DFT results

| Formula | Space group | Theory | Bulk elastic modulus [GPa] |
|---|---|---|---|
| Ca$_{2}$ZrO$_{4}$ | Pbca, #61 | r2SCAN | 131 |